F in place of one Si atom in the top plane of the Si-terminated C49-TiSi2(021) surface, axes a < c < b, F relaxes off the site | rev-vdW-DF2 (remark: the real surface would probably be partly covered by its own adatoms) | vertical offset of F above the highest atoms of the clean substrate 0.33 Å | displacement Δr of F from its nominal lattice site 1.61 Å | shortest d(F–Ti) 2.06 Å | net Bader charge of F -0.74 e | largest shift in a host atom's position 0.19 Å
F in place of one Si atom 2.3 Å below the Mo/Si-terminated tetragonal MoSi2(110) surface | rev-vdW-DF2 | vertical offset of F above the highest atoms of the clean substrate -1.98 Å | displacement Δr of F from its nominal lattice site 0.48 Å | shortest d(F–Mo) 2.26 Å | shortest d(F–Si) 2.56 Å | net Bader charge of F -0.77 e | largest shift in a host atom's position 0.44 Å